{"compound": "amorphous form of InGaZnO₄", "system": "Ga atom (bonded to 5 O and 1 H; to 5 O without the defect; 1.90 Å from the defect) at an O vacancy holding one H (charge -1; as H on metal; the missing O was bonded to 1 In, 1 Ga and 1 Zn; nearest metals In at 1.6 Å, Ga at 1.7 Å, Zn at 2.5 Å, Zn at 2.7 Å and Ga at 3.7 Å)", "method": "r²SCAN", "remark": "such values missed their lab check; a learned potential made the glass; metals trap two of the electrons, and in HSE06 such forms are almost never as stable as charge +1", "quadrupole coupling C_Q of ⁷¹Ga [MHz]": -11.9, "field-gradient asymmetry η": 0.25}